Simulation summary

crystal & symmetry & theory & ΔH$_{f}$ [eV/atom] \\
\hline
Al$_{2}$NP & #166 & PBEsol & -0.52 \\